Formula	Space group	System	Functional	Remark	Result
glassy Ga2O3	-	Ga atom (bonded to 5 O; 3.78 Å from the defect) at an O vacancy holding two H (charge 0; as two H on metals; the missing O was bonded to 3 Ga; nearest metals Ga at 1.8 Å, Ga at 1.9 Å, Ga at 2.0 Å, Ga at 2.8 Å and Ga at 3.2 Å)	LAK on r2SCAN geometries	such values missed their lab check; a learned potential made the glass	⁷¹Ga quadrupole coupling constant (C_Q) -15.8 MHz
wurtzite BeO	-	vacant O site, net spin 1 μB at charge -3 and 0 μB at charge -4, in a metastable form at charge -3	HISS	one charge is never the lowest (negative U); the same atoms are lower as another defect; an unsure charge correction; one vibration describes it poorly; such values missed their lab check	SHR in charge state -3, from the geometry of charge state -4 24; energy of the effective phonon mode at charge -3, 1D configuration coordinate for the -3/-4 transition 77 meV; SHR in charge state -4, from the geometry of charge state -3 20; energy of the effective phonon mode at charge -4, 1D configuration coordinate for the -3/-4 transition 62 meV
4H-CSi	P6_3mc, No. 186	complex formed by an O atom occupying a C lattice site and a S atom occupying a C lattice site, in its lowest form at each charge	HSE06	not checked against measurements	relaxation volume in charge state 0 14.4 Å3; slope of the defect formation energy versus biaxial strain in the (001) plane (tensile positive) for charge state 0 -531 meV/%; strain sensitivity of the defect formation energy under [100] uniaxial tensile stress, signed minimum over orientations (q = 0) -255 meV/%; maximum ∂E_form/∂ε over orientations, uniaxial tension along [100] with lateral relaxation, charge state 0 -126 meV/%
SiO2 on the polar planes of Al0.25Ga0.75N	-	Al atom (bonded to 4 N at 1.89 to 1.92 Å; 5.6 Å from the defect's centre; 3.9 Å into the Al0.25Ga0.75N from the interface at the N face (000-1) of Al0.25Ga0.75N) at interstitial H (charge +1; 5.1 Å into the Al0.25Ga0.75N from the interface at the N face (000-1) of Al0.25Ga0.75N) in a stack	r2SCAN ΔSCF on HSE06 geometries	atoms' shifts narrowly missed their lab check; one small model of the interface; the frozen core made Al's shifts 12% off in test molecules; not converged with the cell's size	Al 2p binding energy shift referenced to the average in the interior of defect-free Al0.25Ga0.75N 0.15 eV
formation of neutral [Fe(C6H4O2)(H2O)4] and H⁺ from the [Fe(C6H5O2)(H2O)4]⁺ cation in water	-	ligand, in any protonation state: catecholate	PBE0-D3(BJ)/SMD//B3LYP-D4 with no outer waters and a literature proton hydration energy	the same calculation in ωB97M-V/SMD missed its lab check; the method's mean absolute error on like measurements is 4.1 log units	pK_a at 25 °C 9.2
2×1-reconstructed diamond(001) surface, otherwise fully H-terminated	-	reaction Br* + H* → HBr(g) (recombinative desorption) at the two atoms of one dimer (C-Br and C-H), 1.01 nm² cell	HSE06-D3(BJ)//r2SCAN+rVV10	not checked against measurements; the surface rearranged as it relaxed	energy change of reaction, final state = separated products 3.40 eV
Cl on N's site beside a vacancy of N in free-standing monolayer h-BN	-	-	rev-vdW-DF2	not checked against measurements	E_bind (neutral pair from neutral constituents, > 0 is attractive) 2.00 eV
IrH(PF3)4 + SiH2 → Ir(SiH3)(PF3)4 (insertion, gas phase)	-	-	PW6B95-D3(BJ) on a saddle from the learned potential OrbMol-v2	not checked against measurements; DFT didn't confirm this saddle	singlet TS electronic energy with respect to the isolated reactants 24.7 kJ mol⁻¹
aqueous cleavage of the Si-H bond of SiH(CH3)2-H (a cluster model of hydrogen-rich SiC or SiCO) by F⁻	-	3 further explicit waters, etchant at 1 mol/L, associative path	B3LYP-D4/C-PCM	this method missed its lab check	ΔG at 25 °C from the lower to the upper of the two points defining the ωB97M-V barrier 113.3 kJ mol⁻¹
amorphous SiCN:H dielectric whose H atomic fraction is 21% (represented by Si46N32C26H28)	-	reaction Si-C + H2 → Si-H + H-C of one molecule with one Si-C bond, at one 1.91 Å bond picked as typical, with the attacked Si bonded to 2 N and 2 C, and the leaving C to 1 H and 3 Si at angles of 97°, 112° and 127° to the bond	PBE0-D3(BJ) on r2SCAN+rVV10 geometries	not checked against measurements; the glass is a bond-switching model; this glass's gap and easiest reactions may be those of defects	reactant complex energy with respect to the isolated molecule and the empty glass -0.12 eV
SiHCl3* → SiCl3* + H* on Ni-precovered Ni/Si-terminated NiSi(111) (7.8 Ni/nm²)	-	1.16 nm² cell	optB88-vdW//rev-vdW-DF2	the same calculation in rev-vdW-DF2 missed its lab check on clean surfaces' barriers; no saddle, as the path falls straight to the products	highest energy on the proposed pathway, relative to the vapour-phase reactant -1.43 eV
Si	-	complex formed by a substitutional Ge atom and a substitutional Se atom, net spin 0 μB at charge +2 and 1 μB at charge +1	HSE06	-	(2+/+) thermodynamic transition level above the valence band edge 0.56 eV; (2+/+) thermodynamic transition level below the conduction band edge 0.58 eV